| Crystal | System | Theory | Remark | Result |
|---|---|---|---|---|
| SiO2/4H-SiC(11-20) | Si atom (bonded to 4 O at 1.58 to 1.62 Å; 3.8 Å from the defect's centre; 3.3 Å into the amorphous SiO2 from the interface) at interstitial C (charge +2; 3.9 Å into the amorphous SiO2 from the interface) in a stack | HSE06 ΔSCF | atoms' shifts narrowly missed their lab check; one small model of the interface; includes a wider rearrangement of the stack; not converged with the cell's size; the frozen core made Si's shifts 12% too large in test molecules; includes this model's interface dipole | Si 2p BE shift (reference: mean peak position inside defect-free 4H-SiC) 2.59 eV |
| SiO2-covered Si(001) (model #3) | Si atom (bonded to 1 O at 1.64 Å and 3 Si at 2.33 to 2.35 Å; 2.9 Å from the defect's centre; 2.4 Å into the Si from the interface) at a regular Si-Si bond with added F (charge -1; 0.4 Å into the Si from the interface) in a stack | r2SCAN ΔSCF on HSE06 geometries | atoms' shifts narrowly missed their lab check; one small model of the interface; the passivant doesn't stay bonded at the defect; the named bond stays whole, and another breaks; the frozen core made Si's shifts 12% too large in test molecules | defect-induced shift in the Si 2p binding energy of the same atom -0.31 eV |
| HfO2/SiO2/Si(001) | Si atom (bonded to 1 O at 1.67 Å, 1 C at 1.86 Å and 2 Si at 2.31 to 2.33 Å; bonded to the added C; 0.7 Å into the Si from the Si/SiO2 interface at the channel's upper face) at a Si dangling bond (backed by two Si and one O) with added CH3 (charge 0; 0.2 Å into the amorphous SiO2 from the Si/SiO2 interface at the channel's upper face) in a stack | HSE06 ΔSCF | atoms' shifts narrowly missed their lab check; one small model of the interface; the frozen core made Si's shifts 12% too large in test molecules | defect-induced shift in the Si 2p binding energy of the same atom -0.07 eV |
| Si | interstitial Ag atom (Ag_i), charge +1, atom: Si with 4 Si at 2.33 to 2.44 Å and 1 Ag at 2.50 Å, 2.5 Å from the defect | HSE06 ΔSCF on r2SCAN geometries | such values missed their lab check; one k-point can split like atoms by about 0.3 eV; the frozen core may make Si's shifts 10 to 20% too large | EB(Si 2p) − EB(Si 2p, perfect crystal) 0.56 eV |